First-principles data

α-cristobalite SiO₂(101) terminated by 4.9 non-geminal single silanol groups per nm², reaction O-H* + Si2H6 → O-SiH3* + SiH4 (first ligand exchange), 1.63 nm² slab cell / ωB97M-V//r2SCAN+rVV10 with a CCSD(T) cluster correction (remark: not checked against measurements) / adsorption energy before reaction (negative if bound) -0.39 eV / reaction energy (from the separated reactants to the separated products) -1.12 eV / reaction energy (from the separated reactants to the adsorbed products, before desorption) -1.39 eV / desorption energy of the gaseous product 0.26 eV